| crystal | symmetry | functional | result |
|---|---|---|---|
| RuCo<sub>4</sub>Hf<sub>5</sub> | P4/mmm, #123 | r²SCAN | closest Hf–Co contact distance 2.75 angstrom; closest Hf–Ru contact distance 2.78 angstrom |
| Zn<sub>9</sub>Cu<sub>3</sub>Sc | C2/m, #12 | r²SCAN | NN Cu–Cu separation 2.44 angstrom; closest Cu–Zn contact distance 2.44 angstrom; closest Sc–Zn contact distance 2.99 angstrom |
| CeBr3 | Cmcm | r²SCAN+rVV10 | closest Ce–Br contact distance 2.94 angstrom |
| Tl<sub>3</sub>Na<sub>3</sub>GeI<sub>8</sub> | R-3m, #166 | r²SCAN+rVV10 | closest Ge–I contact distance 3.05 angstrom; closest Na–I contact distance 3.18 angstrom; closest Tl–I contact distance 3.46 angstrom |